Simulation summary

[r²SCAN+U] magnesium manganese vanadium oxide (Mg2MnVO4) (P2/m, monoclinic): heat of formation = -2.54 eV per atom
[hybrid DFT (HSE06)] Li7SbS2 (Imm2, orthorhombic): computed band gap = 1.65 eV
[AFQMC on cohesion (with the RPA's size correction)] beryllium zinc phosphide (Be3Zn3P4) (Pm, monoclinic): AFQMC cohesive energy = 3.13 eV per atom, proportion of the cohesion energy arising from correlation effects = 45 %
[r²SCAN+rVV10] Li2Mn2Te3 (P-3m1): highest magnetic moment on any atom = 4.33 Bohr magnetons, saturation magnetization = 0.00 T, energy change from FM to the most stable non-FM ordering = -83 meV per magnetic atom
[a photovoltaic cell's simulation (drift-diffusion, with G0W0's gap and AMSET on r²SCAN's bands)] Cs8Pb7ZnO12 (R3), light: 450, lifetime: 1, gap: G0W0, bands: semilocal: PCE under a 450 nm laser = 0.00 %
[r²SCAN+rVV10] intermetallic RbAuIn2 (Cmcm, orthorhombic): ρ = 7.17 g cm⁻³, decomposition energy ΔEd (compound minus competing phases) = 9 meV/atom, E_coh per atom = 2.78 eV per atom, density of states at the Fermi energy = 0.48 per eV per atom
[DFT (r2SCAN)] MoBeB (P63/mmc): net magnetization = 0.00 μB/atom
[r²SCAN+rVV10] InSbO3 (P-43m, cubic): ρ = 6.54 g cm⁻³, decomposition energy ΔEd (compound minus competing phases) = 78 meV/atom, E_coh per atom = 4.40 eV per atom
[DFT (r2SCAN)] CaAu3BiF2 (P21/c): ρ = 10.97 g cm⁻³, decomposition energy ΔEd (compound minus competing phases) = 60 meV/atom, E_coh per atom = 4.10 eV per atom, density of states at the Fermi energy = 0.17 per eV per atom
[hybrid DFT (HSE06)] intermetallic Cs3MgInSn3 (P2_1/m, monoclinic): computed band gap = 0.78 eV
[hybrid DFT (HSE06)] platinum titanium sulfide (PtTiS2) (P3m1, trigonal): computed band gap = 0.35 eV
[r²SCAN+rVV10] CaLa2As2Te (P3m1): incompressibility = 57 GPa
[r²SCAN+U] iron tungsten oxide (Fe2W2O9) (C2/c, monoclinic): computed minimum direct band gap = 2.54 eV
[r²SCAN+rVV10] Rh3SbTe5 (Pmn2_1, orthorhombic): volume = 23.5 Å³ per atom
[DFT (r2SCAN)] lanthanum dialuminide (LaAl2) (Cmmm, orthorhombic): modulus of rigidity (G) = 47 GPa, Young's modulus of elasticity = 113 GPa
[DFT (r2SCAN)] Cs2Ag2ZnBi2 (C2/m): net magnetization = 0.00 μB/atom
[r²SCAN+U] strontium chromium oxide (Sr3Cr2O7) (I4/mmm, tetragonal): highest magnetic moment on any atom = 1.63 Bohr magnetons, saturation magnetization = 0.00 T, energy change from FM to the most stable non-FM ordering = -53 meV per magnetic atom
[DFT (r2SCAN)] molybdenum gallium arsenide (MoGa2As4) (P-6m2, hexagonal): ρ = 5.90 g cm⁻³, decomposition energy ΔEd (compound minus competing phases) = 209 meV/atom, E_coh per atom = 3.42 eV per atom
[r²SCAN+rVV10] ordered Mg0.5Hg0.5S (Pna2_1, orthorhombic): volume = 24.0 Å³ per atom
[DFT (r2SCAN)] barium manganese scandium sulfide (BaMnSc2S5) (Pmc2_1, orthorhombic): ρ = 3.61 g cm⁻³, decomposition energy ΔEd (compound minus competing phases) = 12 meV/atom, E_coh per atom = 5.16 eV per atom
[DFT (r2SCAN)] MoN4 (P312) (remark: the magnetic order is undecided): net magnetization = 0.23 μB/atom
[DFT (r2SCAN)] manganese cobalt nickel germanide (MnCo3Ni4Ge4) (P-3m1, trigonal): modulus of rigidity (G) = 64 GPa, Young's modulus of elasticity = 171 GPa
[r²SCAN+rVV10] magnesium indium telluride (Mg3In4Te9) (C2, monoclinic), (11-1) facet: surface energy per unit area = 0.50 J/m²
[DFT (r2SCAN)] silver iridium oxide (AgIr2O5) (P2/m, monoclinic): volume = 11.4 Å³ per atom
[DFT (r2SCAN)] iron nickel germanide (Fe3NiGe4) (R3, rhombohedral): net magnetization = 0.25 μB/atom
[r²SCAN+rVV10] As2TeS2 (P-1, triclinic): heat of formation = -0.08 eV per atom
[DFT (r2SCAN)] gadolinium zinc oxide (Gd2Zn2O5) (C222_1, orthorhombic): net magnetization = 0.00 μB/atom
[DFT (r2SCAN)] ordered Mg0.8Hg0.2O (R-3m, rhombohedral): volume = 10.7 Å³ per atom
[DFT (r2SCAN)] Hf2GeO6 (P-1, triclinic): heat of formation = -3.11 eV per atom
[r²SCAN+rVV10] niobium nickel phosphide (NbNi3P3) (P2_1/m, monoclinic): net magnetization = 0.00 μB/atom
[DFT (r2SCAN)] Sr3AuPO2 (Pbcm): net magnetization = 0.00 μB/atom
[r²SCAN with spin-orbit coupling in second variation] intermetallic FeNi (Pmma, orthorhombic): orbital moment mL of the most magnetic atom calculated with r²SCAN = 0.051 Bohr magnetons